| Crystal | Symmetry | Method | Shear modulus [GPa] | Young's modulus [GPa] |
|---|---|---|---|---|
| YRuGa3 | Pm-3m | DFT (r2SCAN) | 66 | 167 |
| LiBC4N4 | P-43m, No. 215 | DFT-PBEsol | 6 | 16 |
| Bi5Ga2O12 | C2/m | DFT (r2SCAN) | 39 | 105 |
| PtCuZn2 | Pmmn | DFT (r2SCAN) | 42 | 116 |
| Cu2MgIn2S5 | Cm, No. 8 | r²SCAN+rVV10 | 24 | 66 |
| Nb2Sb4O15 | P21, No. 4 | DFT (r2SCAN) | 30 | 76 |
| PbCd12Zn3Se16 | I-43m | r²SCAN+rVV10 | 13 | 37 |
| PrCoGe | P4/nmm | DFT (r2SCAN) | 43 | 108 |
| Ac3CoO6 | Cmc21, No. 36 | DFT (r2SCAN) | 38 | 102 |
| La4PtSi5O18 | P1, No. 1 | DFT (r2SCAN) | 35 | 92 |
| orthorhombic IrSi | - | DFT-PBEsol | 93 | 246 |
| ScZr5N6 | C2/m, No. 12 | DFT (r2SCAN) | 163 | 404 |
| Sn4P3 | R-3m, No. 166 | r²SCAN+rVV10 | 43 | 105 |
| Bi2CdO4 | P-1, No. 2 | DFT (r2SCAN) | 19 | 48 |
| Hf3Ge2 | P4/mbm, No. 127 | DFT (r2SCAN) | 93 | 230 |
| Sc11Ga20CrO48 | P1, No. 1 | DFT (r2SCAN) | 79 | 202 |
| Ti3ReRh2 | P4/mmm, No. 123 | DFT (r2SCAN) | 83 | 220 |
| MoCoAs | Pnma, No. 62 | DFT (r2SCAN) | 98 | 254 |
| LuPt2B | P6222 | r²SCAN+rVV10 | 58 | 159 |
| Cu2MoO4 | P-1, No. 2 | DFT (r2SCAN) | 20 | 52 |
| Ta5Mo4Fe | P4/mmm, No. 123 | DFT (r2SCAN) | 82 | 219 |
| BaPtSn3 | I4mm, No. 107 | DFT (r2SCAN) | 32 | 82 |
| Ba2NdAlO5 | P21, No. 4 | r²SCAN+rVV10 | 43 | 107 |
| Ga15IrSe40 | P1, No. 1 | r²SCAN+rVV10 | 13 | 33 |